Simulation summary

r2SCAN+SOC predicts that Pd$_3$Nb$_2$ [Immm] has a mean density of states in a window of roughly ±0.2 eV centred on E$_F$ of 0.688 states/eV per atom.

PBEsol+SOC predicts that Rb2PoCl6 [Fm-3m] has a K$_0$ of 12 GPa.

DFT-PBEsol gives AuPdIn [C2/m] a mean atomic volume of 17 Å³/atom.

DFT-r2SCAN predicts that GaTaAs [P4/nmm] has a basal-plane ρ$_e$-ph at room temperature of 17.79 μΩ cm, a phonon resistivity ρ$_{ph}$ parallel to c at room temperature of 64.30 μΩ cm, an e-ph coupling constant of 0.517 and an electronic MFP λ$_e$ (T = 300 K) of 7.337 nm.

TM predicts that LiNa$_2$SbS$_4$ [P$\bar{4}$2m] has a mean atomic volume of 35 Å³/atom.

DFT-PBEsol gives Cd5HgZn2S8 [P3m1] a lowest zone-centre optic mode frequency (negative when imaginary) of 19.25 cm⁻¹.

DFT-PBEsol predicts that thortveitite-type Sc$_2$Ge$_2$O$_7$ (+3% biaxial strain in the (100) plane) (remark: without LO-TO splitting) has a highest optical phonon frequency at Γ of 965 cm⁻¹.

HSEsol gives Ga$_3$NPSb [P3m1] (at 4 GPa) a theoretical E$_g$ of 0.0 eV.

DFT-PBEsol predicts that AuYLaGe [Amm2] (on the lattice of LaYRhGe) has an electrical resistivity at 300 K of 77 μΩ cm.

DFT-r2SCAN gives PtNb$_5$ [Cmmm] an enthalpy of formation of -0.3 eV per atom.

DFT-PBEsol gives Sn$_2$ZnBeN$_4$ [I$\bar{4}$] a theoretical direct band gap of 0.576 eV.

r2SCAN+rVV10 predicts that SnH$_3$Cl [Cmc2$_1$] (at 4 GPa) has a mean atomic volume of 14 Å³/atom.

DFT-r2SCAN gives ordered AlP$_{0.25}$As$_{0.25}$Sb$_{0.5}$ [I$\bar{4}$] a mean atomic volume of 25 Å³/atom.

PET-OMat-S+D3(BJ) (machine-learned potential) gives ordered Mg$_{0.75}$Hg$_{0.25}$Se$_{0.5}$Te$_{0.5}$ [R3m] a lowest zone-centre optic mode frequency (negative when imaginary) of 20.19 cm⁻¹.

DFT-PBEsol predicts that Na$_2$KSb [R3m] (remark: without LO-TO splitting) has a highest optical phonon frequency at Γ of 195 cm⁻¹.

mBEEF predicts that RuTaBaAs$_2$ [I$\bar{4}$m2] has a mean atomic volume of 22 Å³/atom.

DFT-PBEsol predicts that Ba5S4Se [C2/m] has an enthalpy of formation of -2.1 eV per atom.

DFT-r2SCAN gives Cd4ZnS4Se [R3m] a unit-cell edge length a of 4.122 Å, a lattice constant c of 50.63 Å, a density ρ of 4.828 g/cm^3 and an average nearest-neighbor distance ⟨d$_{NN}$⟩ of 2.492 Å.

r2SCAN+SOC predicts that AuTa [P4/nmm] has a mean density of states in a window of roughly ±0.2 eV centred on E$_F$ of 0.958 states/eV per atom.

r2SCAN0 gives Ag$_3$Na$_3$Sb$_2$ [R$\bar{3}$m] (+1% uniaxial strain along [0001]) a theoretical direct band gap of 1.925 eV, an elastic strain energy of 0.331 meV/atom and an applied uniaxial stress (σ > 0 for tension) of 0.402 GPa.

PET-OMat-S (machine-learned potential) gives Ni$_2$Lu$_2$Te [P$\bar{6}$m2] a lowest zone-centre optic mode frequency (negative when imaginary) of 69.11 cm⁻¹.

HSEsol predicts that Al$_3$Ag$_2$La [P6/mmm] has a mean density of states in a window of roughly ±0.2 eV centred on E$_F$ of 0.203 states/eV per atom.

r2SCAN+D3(BJ)-ATM gives InNa$_3$I$_3$Cl$_3$ [P1] (remark: doubtful: the cell and its end members may not have kept one structure) a ΔE$_{mix}$ vs. R$\bar{3}$ Na$_3$InCl$_6$ and R$\bar{3}$ Na$_3$InI$_6$ of 17.48 meV/atom.

vdW-DF predicts that Al$_6$Ga$_3$ZrHf$_2$ [Fmmm] (+1.6% biaxial strain in the (001) plane) has a mean atomic volume of 19 Å³/atom.